{"formula": "cubic tantalum ruthenium arsenide (TaRuAs)", "sg": "F4̄3m", "case": "oxygen on the arsenic site (O_As)", "xc": "r²SCAN with HSE06 band edges", "number of unpaired electrons in the 0 charge state": 1, "number of unpaired electrons in the -1 charge state": 0.00, "number of unpaired electrons in the -2 charge state": 1, "number of unpaired electrons in the -3 charge state": 0.00}
{"formula": "BaSn(PO4)2", "sg": "C2/m", "case": "(100) surface, ending in O over O, from the bulk band edges", "xc": "r2SCAN meta-GGA", "electron affinity [eV]": 4.29}
{"formula": "monoclinic NbAlO₄", "case": "tungsten on the niobium site (W_Nb)", "xc": "r²SCAN with HSE06 band edges", "remark": "further charges may be stable", "full width at half maximum of the emission band at 300 K for hole capture at charge 0 [eV]": 0.68}
{"formula": "Li2CdSiO4", "sg": "Pmn21", "case": "(110) surface, ending in Cd over O", "xc": "r2SCAN meta-GGA", "energy of occupied surface states above the valence band maximum [eV]": 0.21, "energy of the lowest unoccupied surface state below the CBM [eV]": 0.19, "isotropic surface stress f (tensile positive) [N/m]": -0.3}
{"formula": "cotunnite-type CaH2", "sg": "Pnma", "case": "Fe on Ca's site", "xc": "r²SCAN with HSE06 band edges", "remark": "further charges may be stable", "trap level Et − Ev (+4/+2) [eV]": 0.88, "trap depth Ec − Et (+4/+2) [eV]": 3.18, "trap level Et − Ev (+2/+1) [eV]": 1.81, "trap depth Ec − Et (+2/+1) [eV]": 2.24, "trap level Et − Ev (+1/0) [eV]": 1.99, "donor ionization energy (+1/0) [eV]": 2.06}
{"formula": "monoclinic CrAsS₄", "sg": "C2/m", "case": "(313̄) facet, S (out of CrAsS₄) termination above CrAsS₃ (out of CrAsS₄) and CrAsS₄, from the bulk band edges", "xc": "r²SCAN+rVV10", "electron affinity [eV]": 5.46}
{"formula": "orthorhombic strontium zinc phosphide (Sr₂ZnP₂)", "sg": "Cmc2₁", "case": "aluminum on the zinc site (Al_Zn)", "xc": "HSE06 hybrid DFT", "trap level Et − Ev (+1/0) [eV]": 1.52, "donor ionization energy (+1/0) [eV]": 0.02}
{"formula": "high-pressure clinoenstatite (MgSiO₃)", "case": "silicon antisite on the magnesium site (Si_Mg), site 4e at 0 0.1 0.25", "xc": "DD-RSH-CAM", "remark": "further charges may be stable", "trap level Et − Ev (+2/0) [eV]": 6.25, "trap depth Ec − Et (+2/0) [eV]": 2.74}
{"formula": "tetragonal RuGaSbO₆", "sg": "P4₂nm", "case": "(100) facet, 3 O termination above GaRuSb", "xc": "r2SCAN meta-GGA", "sphere-integrated magnetic moment of the topmost ruthenium atoms [μ_B]": 1.05}
{"formula": "In2AlN3", "sg": "Cmc21", "case": "Si on Al's site", "xc": "HSE06 hybrid DFT", "trap level Et − Ev (+1/0) [eV]": 2.04, "donor ionization energy (+1/0) [eV]": 0.02}
{"formula": "LiSbF4", "sg": "P213", "case": "(210) surface, ending in F (out of SbF2) over Sb, F, SbF (out of SbF2) and Li", "xc": "r2SCAN meta-GGA", "surface energy γ [J/m2]": 0.33}
{"formula": "orthorhombic C₈H₆CdCl₂N₄", "sg": "Cmcm", "xc": "HSE06 hybrid DFT", "calculated monolayer band gap [eV]": 1.92}